AFQMC gives Rb2ZnH4 (space group I4/mmm) a cohesive energy Ec of 1.931 eV/atom. AFQMC gives tetragonal carbon dioxide (space group P42/mnm) (starting from the P41212 structure) a cohesive energy Ec of 5.698 eV/atom. AFQMC predicts that rhombohedral bismuth indium sulfide (BiInS3) (space group R3m) has a cohesive energy Ec of 3.414 eV/atom. AFQMC predicts that rhombohedral lithium magnesium beryllium nitride (Li2MgBeN2) (space group R3m) has a cohesive energy Ec of 3.768 eV/atom. AFQMC predicts that monoclinic bromine (space group C2/m) has a cohesive energy Ec of 1.364 eV/atom. In experiments on Br (solid, Cmce), the cohesive energy is 1.222 eV per atom (0 K). AFQMC predicts that monoclinic C2H6Mg (space group P21/c) has a cohesive energy Ec of 3.509 eV/atom. AFQMC gives orthorhombic SiSSe (space group Ima2) a cohesive energy Ec of 4.098 eV/atom. AFQMC predicts that cubic monosilane (space group I-43m) has a cohesive energy Ec of 2.856 eV/atom. AFQMC predicts that LiAgAlGaS4 (space group I-4) has a cohesive energy Ec of 3.975 eV/atom. AFQMC gives LiMgBN2 (space group I-4m2) a cohesive energy Ec of 4.849 eV/atom. AFQMC predicts that monoclinic B5P2AsSb2 (space group C2) has a cohesive energy Ec of 4.635 eV/atom.